r2SCAN + SOC gives Ga2O5Ti (P2_1) a VB spin splitting of 0.00 meV and a conduction-electron spin splitting of 0.00 meV. r²SCAN predicts that SrGeF (R-3m) has an elastic tensor component C11 of 115 GPa, an elastic tensor component C12 of 39.5 GPa, an elastic tensor component C13 of 33.3 GPa, an elastic tensor component C33 of 101 GPa, an elastic tensor component C44 of 41.4 GPa and an elastic tensor component C14 of 8.9 GPa. r²SCAN predicts that CeP2Se6 (P4_2/m) has a r²SCAN bandgap excluding SOC of 0.76 eV. r²SCAN gives C2S2ScY3 (P3m1) an E_above_hull of 49 meV atom⁻¹, a cohesive energy of the solid of 6.18 eV per atom and a ρ_calc of 4.55 g/cm^3.